First-principles data

Formula; Symmetry; Case; Theory; Remark; Result
IrMg4Ca; No. 51; Co replacing Ir, 1 of 4 replaced; r2SCAN; -; electronic density of states near the Fermi level (within about 0.4 eV) 0.526 states/eV per atom
SnZrS2Te2; No. 12; -; rev-vdW-DF2; -; electronic density of states near the Fermi level (within about 0.4 eV) 0.271 states/eV per atom
Ni7Zn3; C2/m; (110) surface, 10.3 Å film; HSE06; doubtful; electron work function 4.25 eV
NiRh2Mg; No. 119; neutral Mg-on-Ni antisite defect, 32 atoms per supercell, pure elements as reference; MACE-MPA-0 (machine-learned potential); -; energy of formation -0.33 eV
rock-salt SnTe; Fm-3m; Ru substituting for Sn, 1 in 16; HSE06; -; calculated HOMO-LUMO energy gap ΔEHL 0.134 eV
NiFr2H3F; No. 42; -; PET-MAD-S 1.6 (machine-learned potential); -; volume per atom 25.2 A^3/atom
SnGa2MgN4; No. 121; Nb replacing Sn, 1 of 4 replaced; r2SCAN; -; substitution energy E_sub -1.50 eV
In2CuCa (0 1 0); No. 63; thickness t = 16.0 Å; BLYP; -; electronic density of states near the Fermi level (within about 0.2 eV) 0.352 states/eV per atom
Ga2Mn2Sc2C (1 0 0); No. 12; thickness t = 13.0 Å; MACE-MPA-0 (machine-learned potential); -; surface formation energy 1.75 J m⁻²
RbEuS2; R-3m; (11-20) surface, 4.1 Å film; r2SCAN; -; largest atomic spin magnetic moment 6.139 Bohr magnetons
Cr3N2; -; (0001)-oriented film, approximately 7 Å thick, with C on the outermost N sites; HSE06; -; electron work function 6.18 eV
CaPS3; No. 148; neutral P-on-S antisite defect, 40 atoms per supercell, pure elements as reference; MACE-MPA-0+D3(BJ) (machine-learned potential); -; energy of formation 2.29 eV
CdZn4S2Te3; Cm; (010) surface, 6.2 Å film; HSE06; -; surface formation energy 0.31 J m⁻²
MgSc4Ag; -; (101) film, about 13 Å thick; OFR2; -; electron work function 3.16 eV
2H-indium arsenide; -; Ti replacing In, 1 of 18 replaced; LDA; doubtful: the moment doesn't fit the electron count, so bands are partly filled on this k-mesh; "total magnetic moment per cell 0.750 Bohr magnetons; largest atomic spin magnetic moment 0.742 Bohr magnetons"
Zn5PtY6; No. 65; -; PET-MAD-S 1.6 (machine-learned potential); without LO-TO splitting; maximum zone-center phonon frequency (no LO-TO splitting) 175 cm^-1
Pd2Ca6Ge (10-10); No. 189; thickness t = 6.7 Å; BEEF-vdW; -; electron work function 2.73 eV
RbYbO2; R-3m; S substituting for O, 1 in 14; r2SCAN; -; "lattice parameter a 3.469 angstrom; unit cell dimension c 19.77 angstrom; avg. dopant–NN distance (3 neighbors) 2.657 angstrom; ΔV/V (per-atom volumes) 4.362 %"
BiPd2Sr; No. 33; -; MS1; -; electronic density of states near the Fermi level (within about 0.4 eV) 0.321 states/eV per atom
Al3Ru5Ti2 (1 1 0); No. 10; thickness t = 11.1 Å; HISS; -; calculated Eg 0.00 eV
CaRuO3 (calcium ruthenium trioxide); No. 182; In replacing Ca, 1 of 6 replaced; MS-PBEl; -; electronic density of states near the Fermi level (within about 0.4 eV) 0.525 states/eV per atom
NbLaNaKO5 (1 0 0); No. 129; thickness t = 5.8 Å; HSE12s; -; ionization potential 6.27 eV
NbCu2; P6/mmm; (10-11) surface, 10.5 Å film; PBEsol; -; surface formation energy 2.28 J m⁻²
t-zirconia; -; Cd replacing Zr, 1 of 16 replaced; PBEsol; -; "total magnetic moment per cell 2 Bohr magnetons; largest atomic spin magnetic moment 0.186 Bohr magnetons"